Simulation summary

Calculations on Al substituting for Si (site 1 of 2) in 4H-SiC (P63mc) (1 in 16) with LAK (remark: doubtful: it includes the strain energy of another functional's geometry) yield a ΔE_sub of 1.76 eV. Calculations on a Nb-on-Zr substitution in rhombohedral ZrWCO (R3m, rhombohedral) (1 of 7 replaced) with PBE (remark: doubtful: it includes the strain energy of another functional's geometry) yield a ΔE_sub of 1.01 eV.